Simulation summary

With DFT (r2SCAN), we obtain for Te_Pt at the (111) CTB in platinum (Pt) (Fm3̄m, #225) a Bader charge of Te (on the site nearest the fault plane) of 0.82 e, a distance from Te to its nearest atom (on the site nearest the fault plane) of 2.819 Å, a Bader charge of Te (far from the fault) of 0.84 e, a distance from Te to its nearest atom (far from the fault) of 2.809 Å and a relaxation volume (far from the fault) of 6.0 Å³.

Calculations on Te on Ru's site at the top of the slip by 1/3[1-100] on (0001) in Ru (P63/mmc) with DFT (r2SCAN) yield a Bader charge of Te (on the site nearest the fault plane) of 0.10 e, a distance from Te to its nearest atom (on the site nearest the fault plane) of 2.685 Å, a Bader charge of Te (far from the fault) of 0.16 e, a distance from Te to its nearest atom (far from the fault) of 2.709 Å and a relaxation volume (far from the fault) of 6.1 Å³.

Calculations on N-site Te at the (112̄0) prism-plane stacking fault in aluminum nitride (AlN) (P6₃mc, #186) (with a shift of 1/2[1-101], charge +1) with DFT (r2SCAN) yield a Bader charge of Te (on the site nearest the fault plane) of -1.59 e, a distance from Te to its nearest atom (on the site nearest the fault plane) of 2.407 Å, a Bader charge of Te (far from the fault) of -1.61 e and a distance from Te to its nearest atom (far from the fault) of 2.403 Å.

Calculations on Te substituting for O at the I1 intrinsic stacking fault on (0001) in zinc oxide (ZnO) (P6₃mc, #186) (charge 0) with DFT (r2SCAN) yield a Bader charge of Te (on the site nearest the fault plane) of -0.65 e, a distance from Te to its nearest atom (on the site nearest the fault plane) of 2.471 Å, a Bader charge of Te (far from the fault) of -0.66 e, a distance from Te to its nearest atom (far from the fault) of 2.472 Å and a relaxation volume (far from the fault) of 21.0 Å³.

Calculations on Te_W at the (112) CTB in tungsten (W) (Im3̄m, #229) with DFT (r2SCAN) yield a Bader charge of Te (on the site nearest the fault plane) of -0.58 e, a distance from Te to its nearest atom (on the site nearest the fault plane) of 2.791 Å, a Bader charge of Te (far from the fault) of -0.56 e, a distance from Te to its nearest atom (far from the fault) of 2.793 Å and a relaxation volume (far from the fault) of 3.4 Å³.

Calculations on Te on As's site at the coherent twin boundary on (111) in BAs (F-43m) (a rotation twin, charge +1) with r2SCAN (VASP) yield a Bader charge of Te (on the site nearest the fault plane) of 0.0 e, a shortest Te-B distance (on the site nearest the fault plane) of 2.225 Å, a displacement of Te off its site (on the site nearest the fault plane) of 0.00 Å, a Bader charge of Te (far from the fault) of 0.0 e, a shortest Te-B distance (far from the fault) of 2.221 Å and a displacement of Te off its site (far from the fault) of 0.00 Å.

Calculations on Te_O in c-indium oxide (charge +2, atom: Te with 1 O at 1.97 Å and 5 In at 2.60 to 3.33 Å, part of the defect) with DFT (r2SCAN) yield a Bader charge of Te (ground state) of 0.19 e.

With DFT (r2SCAN), we obtain for Te on Rh's site at the intrinsic stacking fault on (111) in Rh (Fm-3m) a Bader charge of Te (on the site nearest the fault plane) of 0.45 e, a distance from Te to its nearest atom (on the site nearest the fault plane) of 2.727 Å, a Bader charge of Te (far from the fault) of 0.44 e, a distance from Te to its nearest atom (far from the fault) of 2.724 Å and a relaxation volume (far from the fault) of 6.1 Å³.